the reaction Ru(CH2CHCHCH2)(PhEt)* + O* → Ru(CH2CHCCH2)(PhEt)* + OH* on Ru(10-15) precovered with 5.9 O per nm², 1.69 nm² cell, PhEt: ethylbenzene; optB88-vdW//rev-vdW-DF2 (remark: the same calculation in rev-vdW-DF2 missed its lab check on clean surfaces' barriers; the layer rearranges into a higher form than its reference, and a lower one may exist; the search may have missed a lower arrangement of the layer; the clean surface's cell may differ in width); coverage-induced shift of the transition-state energy from its clean-surface value, both relative to the gas phase 1.84 eV